{"compound": "rhombohedral Hf3Zr2Hg4C4", "space_group": "R-3m", "method": "r²SCAN", "formation enthalpy [eV/atom]": -0.7}
{"compound": "tetragonal Sc4Sb2O", "space_group": "I4/mmm", "method": "r²SCAN", "formation enthalpy [eV/atom]": -1.6}